Calculated properties

Formula; Symmetry; Method; Average distance between La and its 3 nearest neighbours [Å]; Average distance between Lu and its 3 nearest neighbours [Å]
La3LuN2Se2F2; Cm, monoclinic; r2SCAN; 2.421; 2.301